First-principles data

r2SCAN on HSE06 geometries run on HfO2 (Pca21), point defect Ti_Hf, charge -2, spin 1, about C1 symmetry, nucleus: O with 2 Hf at 2.03 to 2.04 Å and 1 Ti at 2.15 Å, 2.15 Å from the atom with the most spin (remark: the electron may be partly the host's own) finished: spin density integrated over the atom's Voronoi cell = 0.031 electrons
HSE06 run on 4H-CSi, nearest-neighbor B_Si–F_C pair, 4H polytype, charge +1, spin 1/2, on the hexagonal site of Si and the quasi-cubic site of C, about C1 symmetry, nucleus: F with 2 Si at 1.83 to 1.85 Å, part of the defect, 2.57 Å from the atom with the most spin (remark: this charge is never the stable one) finished: spin density integrated over the atom's Voronoi cell = 0.107 electrons, site-projected net spin of s character (PAW sphere) = 0.014 electrons, p-projected spin magnetization within the atom's PAW sphere = 0.018 electrons